Q: What does rev-vdW-DF2//r2SCAN+rVV10 give for the reaction [C4H9S]* + Hf(NMe2)4 → NMe2* + [C4H9S]Hf(NMe2)3 (Hf(NMe2)4 = tetrakis(dimethylamido)hafnium) at a full inhibitor layer of butanethiol (bound by BuSH → C4H9S* + ½ H2; 6.1 per nm²) on clean (110) facet of W (A = 1.48 nm² per cell) (remark: not checked against measurements; an inhibitor lifts off the surface, over an unknown barrier; from a constrained structure, not a true saddle)?
A: The transition-state energy referenced to the reactants at infinite separation is 8.07 eV and the activation barrier relative to the adsorbed state is 8.48 eV.

Task: estimate the transition-state theory on optB88-vdW//r2SCAN+rVV10 result for tetrakis(dimethylamido)hafnium adsorbed on a full inhibitor layer of butanoic acid (bound by nPrCOOH + OH* → C4H7O2* + H2O; 5.0 per nm²), less one molecule per cell, on a-HfO$_2$ slab with 6.7 surface OH per nm² (A = 1.19 nm² per cell) (remark: not checked against measurements; one patch of a glass that a learned potential made; with estimated vibrations).
Answer: Arrhenius activation energy of molecular desorption at 250 °C 1.03 eV, lg(k$_{des}$/s⁻¹), molecular desorption, T = 150 °C 6.8, lg(k$_{des}$/s⁻¹), molecular desorption, T = 250 °C 9.2 and lg(k$_{des}$/s⁻¹), molecular desorption, T = 350 °C 10.8